Computed values

Crystal	Theory	Zero-point correction to the energy relative to the free gas (at the transition state for passing through) [eV]
lone H<sub>2</sub>O molecule on substrate-free graphene with a C6 ring vacancy whose 6 perimeter carbon sites are occupied by oxygen	r2SCAN+rVV10	0.097
one CH<sub>4</sub> molecule on a substrate-free single-layer h-BN nanosheet with a triangular N-centered tetravacancy lined by 6 O atoms in place of the original rim atoms	r2SCAN+rVV10	0.158